Simulation summary

BH2N(C(CH3)(NCH3))(CH3)(ad) on the nickel (111) crystal face / detailed balance with unit sticking on rev-vdW-DF2 (remark: this method missed its lab check on binding energies) / log10(k_d/s⁻¹) for desorption at 200 °C: -4.7 / log10(k_d/s⁻¹) for desorption at 300 °C: -0.4 / log10(k_d/s⁻¹) for desorption at 400 °C: 2.6
SiCl3N(C(CH3)(NCH3))(CH3) adsorbed on Ru/Si-terminated CsCl-type RuSi(110) / detailed balance with unit sticking on r2SCAN+rVV10//rev-vdW-DF2 (remark: the same calculation in rev-vdW-DF2 missed its lab check on binding energies; an adsorbed state has a lower form, perhaps behind a barrier; a lower, chelated state may have been missed) / log10(k_d/s⁻¹) for desorption at 200 °C: 11.2 / log10(k_d/s⁻¹) for desorption at 300 °C: 12.5 / log10(k_d/s⁻¹) for desorption at 400 °C: 13.5
SiI3OC(CH3)(CHC(CH3)(O)) adsorbed on Ni/Si-terminated NiSi(111) / detailed balance with unit sticking on optB88-vdW//rev-vdW-DF2 (remark: the same calculation in rev-vdW-DF2 missed its lab check on binding energies; a lower, chelated state may have been missed) / log10(k_d/s⁻¹) for desorption at 200 °C: -6.3 / log10(k_d/s⁻¹) for desorption at 300 °C: -1.8 / log10(k_d/s⁻¹) for desorption at 400 °C: 1.4
Al(N(CH3)2)3 adsorbed on Al/Sc-terminated Al3Sc(111) / detailed balance with unit sticking on optB88-vdW//rev-vdW-DF2 (remark: the same calculation in rev-vdW-DF2 missed its lab check on binding energies) / log10(k_d/s⁻¹) for desorption at 200 °C: -3.5 / log10(k_d/s⁻¹) for desorption at 300 °C: 0.3 / log10(k_d/s⁻¹) for desorption at 400 °C: 3.0